First-principles data

Within HSE06 on r2SCAN geometries, an O atom (bonded to 3 In and 1 Ga at 1.98 to 2.32 Å) in amorphous indium gallium oxide with an atomic In:Ga ratio of 3:1 (defect-free, quenched sample 6) (remark: such values missed their lab check; a learned potential made the glass) is found to have a quadrupole coupling C_Q of ¹⁷O of 3.13 MHz.

An O atom (bonded to 4 In; 2.90 Å from the defect) at interstitial H (charge +1; as a hydroxyl; nearest metals Zn at 2.3 Å, In at 2.4 Å, In at 2.4 Å, In at 2.6 Å and In at 3.7 Å) in amorphous In-Zn oxide (In:Zn = 5:1) was studied in HSE06 on r2SCAN geometries (remark: such values missed their lab check; a learned potential made the glass), where its quadrupole coupling C_Q of ¹⁷O equals -1.45 MHz.

Within HSE06 on r2SCAN geometries, an O atom (bonded to 2 Ga and 1 Zn at 1.82 to 2.00 Å) in non-crystalline In–Ga–Zn oxide with [In]:[Ga]:[Zn] = 1:4:1 (defect-free, quenched sample 5) (remark: such values missed their lab check; a learned potential made the glass) is found to have a quadrupole coupling C_Q of ¹⁷O of 6.00 MHz.

An O atom (bonded to 3 In and 1 Ga; to 2 In and 1 Ga without the defect; 2.34 Å from the defect) at an O vacancy with two H 3.6 and 3.9 Å away (charge +2; as one H on metal and a hydroxyl; the missing O was bonded to 1 In and 3 Zn; the metals nearest to the vacant site are Zn at 1.7 Å, Zn at 2.2 Å, Zn at 2.2 Å, In at 2.5 Å and Zn at 3.0 Å) in non-crystalline In–Ga–Zn oxide with [In]:[Ga]:[Zn] = 2:1:3 was studied in r2SCAN (remark: such values missed their lab check; a learned potential made the glass), where its quadrupole coupling C_Q of ¹⁷O equals 2.76 MHz and its field-gradient asymmetry η equals 0.89.